Simulation summary

crystal  symmetry  method  bulk modulus K [GPa]
Co₂Ni₅Al  P4/mmm  DFT-r2SCAN  207
BaSr4ZnBeTiN6  P4/nmm  DFT-r2SCAN  84
TiGeAs  P4/nmm  DFT-r2SCAN  122
SrCuGa  Pnma  DFT-r2SCAN  50
CaGd₂Mg₂Si₃O₁₂  I4₁/acd  DFT-r2SCAN  158
Ba₇Ta₈O₂₄  I4/mmm  DFT-r2SCAN  200
Hf3Al  I4/mmm  DFT-r2SCAN  109
Bi₅As₁₁O₂₃  P1  DFT-r2SCAN  21
BaPtSi  P2₁3  DFT-PBEsol  82
ScTi3Pt3AuGe4  Pmm2  DFT-r2SCAN  148
KBa4GaAs2Te3  P21/c  r2SCAN+rVV10  29
KHf₂S₄  Pmmn  DFT-r2SCAN  40
Ba₂HfZrN₄  P4/nmm  DFT-r2SCAN  110
Ni₆Mo₂Sb₂O₁₇  P-1  r2SCAN+U+rVV10  87
Lu₃Hf₁₃AsTe₃₁  P3m1  DFT-r2SCAN  21
(As₄SeS₂)(As₄S₃)₂  P-1  r2SCAN+D4  10
MnCo₅Pt₄  C2  DFT-r2SCAN  210
CsLaO₂  R-3m  DFT-r2SCAN  71
GdSc₂₂AlTe₁₂S₂₄  Pmm2  r2SCAN+rVV10  56
antifluorite K₂O  -  r2SCAN+rVV10  34
Tl₂WO₄  C2  r2SCAN+rVV10  29
La₃O₃(O₂)₂  C2/m  DFT-r2SCAN  58
SnIrTe  P2₁/c  r2SCAN+rVV10  120
MgBe₂F₆  C2  DFT-r2SCAN  13
InAlP₂  Pmn2₁  DFT-r2SCAN  78
ThZrN₂  R-3m  DFT-r2SCAN  214
TiSe₃  P2₁/m  r2SCAN+rVV10  39
CaCe₃Co₄Si₄  P4mm  DFT-r2SCAN  65
In₄Se₅S  I-4m2  DFT-r2SCAN  48
Mg₂Ti₃N₂  P6₃/mmc  DFT-r2SCAN  110
Li10Lu10O19  P2  DFT-r2SCAN  108
TlAl₃Mo₃O₁₁  P6₃mc  DFT-r2SCAN  190